When the reaction B-C + H2 → B-H + H-C of one molecule with one B-C bond in non-crystalline SiBCN with 8 atom % H (represented by Si28B24N54C8H10) (at one 1.61 Å bond picked as typical, with the attacked B bonded to 2 N and 1 C, and the leaving C to 1 B and 3 Si at angles of 102°, 110° and 132° to the bond, with the molecule beside it, before it reacts) is calculated with r2SCAN+rVV10 (remark: the glass is a bond-switching model), the B–C distance (attacked atom to leaving atom) is 1.61 Å, the distance between the attacked B and the attacking H of the molecule is 3.99 Å, the r(attacking H···transferred H) is 0.75 Å and the r(leaving C···transferred H) is 4.33 Å.